First-principles data

We ran r²SCAN on W3Si2 (space group #127) (-1% biaxial strain parallel to (001)) and found that its volume is 14.2 Å³/atom.